Calculated properties

When a large monolayer island on the Al-ended (100) surface of AlRu [#221] (non-reconstructed, 0 K Wulff shape, step directions considered: [010] and [011]) is calculated with LDA on rescaled PBEsol geometries (remark: the same calculation in r2SCAN+rVV10 missed its lab check), the island shape anisotropy (largest width over smallest width) is 1.10, the fraction of the island perimeter made up of steps along [010] is 46 % and the fraction of the island perimeter made up of steps along [011] is 54 %.
We ran PBEsol ΔSCF on r2SCAN+rVV10 geometries on a C atom (in C9H17HfN2O3; bonded to H, 2 C and Hf; C-C 1.38 to 1.42 Å, C-Hf 2.52 Å) of the adsorbed product of the step O-Hf(C5H5)(NMe2)2* + O3 → O-Hf(NMe2)2(C5H5O3)* (earlier: HfCp(NMe2)3 binds at O-H and loses NMe2 as HNMe2) on hydroxylated monoclinic HfO2(-111) surface (2.3 terminal OH/nm², 2.3 bridging OH/nm²) (adsorbed at a surface density of 0.76 × 10¹⁴ per cm²) (remark: not checked against measurements; the product may have lower forms) and found that its C 1s binding energy shift relative to C bonded to H, 2 C and Hf in gas-phase HfCp(NMe2)3 is 0.03 eV.
When the reaction MoCl5 → MoCl4* + Cl* at a full inhibitor layer of aniline (bound by aniline → C6H6N* + ½ H2; 2.6 per nm²) on bare Mo(110) (1.54 nm² cell, gas at 10 Pa) is calculated with transition-state theory on optB88-vdW//r2SCAN+rVV10 (remark: not checked against measurements; each molecule is taken to wait as the bound ion; from a constrained structure, not a true saddle; the adsorbed precursor is ionized, so this holds only at about one per cell; the inhibitors move aside, over an unknown barrier; the top may be a constrained point on the way into the layer; with estimated vibrations), the common logarithm of the forward reaction rate coefficient (per second, from the adsorbed state) at 400 °C is -3.1.
When the etch step (*NH)3SiF + HF(g) → (*NH)2SiF2 + *NH2 (HF breaking the Si-N back bond; NH in place of three of the site's O neighbours) on OH-terminated α-cristobalite SiO2(101) (4.9 single silanols/nm²) (lateral cell area of 1.63 nm²) is calculated with r2SCAN+rVV10 (remark: this method missed its lab check on barriers), the forward activation barrier starting from the adsorbed reactant is 1.07 eV, the energy of the transition state relative to the isolated reactants is 0.39 eV and the reverse barrier is 1.00 eV.
We ran ωB97M-V//ωB97X-D3(BJ) on the gas-phase dissociative electron attachment e⁻ + BeMe2 → BeMe + CH3⁻ (remark: not checked against measurements) and found that its reaction threshold energy from thermochemistry at 0 K is 4.09 eV.
We ran rev-vdW-DF2 on conversion of surface-bound cyclo[CCHCH2CHCHCHCHCH] to cyclo[CCCH2CHCHCHCHCH] by O adatoms, with OH* as co-product, on Cu(111) and found that its stretched C-H bond length in the TS geometry (bond breaking) is 1.38 Å, its hydrogen-oxygen distance in the activated complex (bond being formed) is 1.29 Å, its modulus of the imaginary harmonic frequency of the transition structure on a rigid slab is 1504 cm-1, its net Bader charge on the adsorbate in the activated complex is -1.35 e and its zero-point energy correction to the forward activation energy is -0.16 eV.
We ran HSE06 on r2SCAN+rVV10 geometries on GaN, layered hexagonal, buckling suppressed by constraint, Sc dopant on 25% of cation sites (in-plane lattice fixed to that of wurtzite (0001) at +1% biaxial strain, one Ga36Sc12N48 special quasirandom structure) (remark: not checked against measurements) and found that its valence band offset (this phase's VBM minus the wurtzite film's, aligned on the anions) is 0.70 eV and its energy of the lowest unoccupied state measured from the wurtzite film's, with the anions as the common reference is 0.29 eV.
We ran PBE0-D3(BJ)/SMD//B3LYP-D4 with no outer waters on the aqueous conversion of [Ta(C2O4)(OH)4]⁻ (distorted octahedral, singlet, ligand bound by 2 carboxyl O) to [Ta(C2O4)(OH)4(H2O)]⁻ (pentagonal bipyramidal, singlet, ligand bound by 2 carboxyl O) (balanced by liquid water; ligand, in any protonation state: oxalate) (remark: not checked against measurements) and found that its standard Gibbs free energy change at 25 °C is 33.1 kJ mol⁻¹.
When the aqueous cleavage of the Si-O bond of SiF3-OH by water (3 further explicit waters, in pure water, associative path) is calculated with PBE0-D3(BJ)/SMD//B3LYP-D4 (remark: this method missed its lab check), the ΔG‡ at 25 °C (maximum rise in G from the reactants or any prior minimum) is 23.0 kJ mol⁻¹ and the decadic logarithm of the Eyring–Polanyi rate per bond in s⁻¹ at 25 °C in neat water is 8.8.
When the gas-phase dissociative electron attachment e⁻ + SrCp2 → SrCp + Cp⁻ is calculated with r2SCAN-D4//ωB97X-D3(BJ) (remark: not checked against measurements), the reaction threshold energy from thermochemistry at 0 K is 2.00 eV.
We ran r2SCAN on r2SCAN+rVV10 geometries on the La-for-Hf substitution at a (011)-plane 90° domain wall with head-to-tail polarization in the Pca2_1 phase of HfO2 (domains related by the b/c axis swap (a,c,b), defect charge -1, position (0, 0, 0) in the non-polar parent unit cell, 74 Å² of wall per defect, wall motion without O leaving its cation tetrahedron) (remark: not checked against measurements) and found that its domain-wall motion barrier without the defect, for the same wall area is 0.064 eV.
When an O atom (of a hydroxyl; neighbours Zn at 2.01 Å (which has 4 O), Zn at 2.10 Å (4 O), Zn at 2.19 Å (4 O); H at 0.988 Å; 0.99 Å from the defect) at interstitial H (charge -1; as a hydroxyl; nearest metals Zn at 2.4 Å, Zn at 2.5 Å, Zn at 2.6 Å, In at 3.1 Å and Ga at 3.3 Å) in a-InGaZnO4 (low density, 5.24 g/cc) is calculated with r²SCAN (remark: not checked against measurements; a learned potential made the glass; metals trap two of the electrons, and in HSE06 such forms are almost never as stable as charge +1; includes a lasting rearrangement of the glass; without the cell's charged background, about 0.2 eV higher per unit of positive charge; with the core hole its sign may differ), the initial-state O 1s binding energy relative to the average for oxygen in the defect-free film is 0.42 eV and the initial-state O 1s core-level shift (CLS) from the same atom's binding energy in the pristine structure is 0.40 eV.